Co$_{3}$Ru [#164]
functional: DFT (PBEsol)
magnetic moment: 1.1 μB per atom

NiRh$_{4}$ [#12]
functional: DFT (r2SCAN)
magnetic moment: 0.2 μB per atom

NiCo [#187], (11$\bar{2}$0) surface, 6.1 Å film
functional: DFT (PBEsol)
magnetic moment: 1.3 μB per atom

Ti$_{2}$CoSe$_{4}$ [#12], (110) surface, 10.0 Å film
functional: optB88-vdW
magnetic moment: 0.1 μB per atom

Nd2O2S [P-3m1]
functional: v2-sregTM
magnetic moment: 1.2 μB per atom

AlFe$_{3}$ [#194], (10$\bar{1}$0) surface, 8.8 Å film
functional: DFT (r2SCAN)
magnetic moment: 1.9 μB per atom

Co$_{3}$FeSc$_{2}$, film, in (10$\bar{1}$0) orientation,, about 8 Å thick (on the ordered crystal's own axes), with Nb for the outermost Sc
functional: AM05
magnetic moment: 0.4 μB per atom

L21 AlTiZr$_{2}$, (110) surface, 4.8 Å film
functional: TM
magnetic moment: 0.6 μB per atom